First-principles data

[DFT-r2SCAN] orthorhombic ordered Sn0.5Si0.5O2(110) surface (space group C222_1), 15.3 Å thick: ⟨dNN⟩ = 1.681 Å, distance between the top and bottom atomic planes of the slab = 13.21 Å, smallest interatomic separation = 1.592 Å